DFT results

With DD-PBE0 on HSE06 geometries, we obtain for N on O's site next to N on O's site in monoclinic ZrO2 (P21/c) (charge +1, spin 1/2, on the O site with 3 Zr at a mean 2.09 Å and the O site with 3 Zr at a mean 2.09 Å, about C1 symmetry, nucleus: Zr with 6 O at 2.04 to 2.30 Å and 1 N at 2.22 Å, 3.07 Å from the atom with the most spin) (remark: the isotropic part lacks core polarization) an axial ⁹¹Zr hyperfine coupling b (A∥ = a + 2b) of -7.37 MHz.